Computed values

| Crystal | Symmetry | Case | Method | Result |
|---|---|---|---|---|
| Ba2Cu3O5 (barium copper oxide) | Immm | - | DFT (r2SCAN) | formation energy from the elements -1.58 eV per atom |
| A15 Nb3Ir | - | Re atom occupying an Ir lattice site (ReIr), 1 out of 8 | DFT (PBEsol) | DOS within ~0.4 eV of E_F 0.745 states/eV per atom |